DFT results

LaCuP (No. 63)
functional: vdW-DF-cx
electronic density of states near the Fermi level (within about 0.4 eV): 0.611 states/eV per atom

Ta<sub>5</sub>WMo<sub>6</sub> (No. 71)
functional: DFT-HSE06
electronic density of states near the Fermi level (within about 0.4 eV): 0.525 states/eV per atom